DFT results

BaCa(BO3)F (Cm)
functional: HSE
calculated band gap E$_g$: 5.6 eV

C12H14FeN2O2S2 (P-1)
functional: HSE
calculated band gap E$_g$: 3.2 eV

tetragonal Cu$_2$TlK$_2$Cl$_7$ (I4/mmm, no. 139)
functional: HSE
calculated band gap E$_g$: 0.0 eV

rhombohedral Re$_2$KCsO$_8$ (R-3m, no. 166)
functional: HSE
calculated band gap E$_g$: 6.0 eV

tetragonal Fe$_5$Se$_4$ (I4/m, no. 87)
functional: HSE
calculated band gap E$_g$: 0.0 eV

NbRhAl (P63/mmc)
functional: r²SCAN
calculated band gap E$_g$: 0.0 eV

PdPt5Te12 (C2/m)
functional: HSE
calculated band gap E$_g$: 0.0 eV

tetragonal MgGeP$_2$ (P-4m2, no. 115)
functional: HSE
calculated band gap E$_g$: 1.0 eV
measured: MgGeP2 (sphalerite, F-43m): band gap 2.0 eV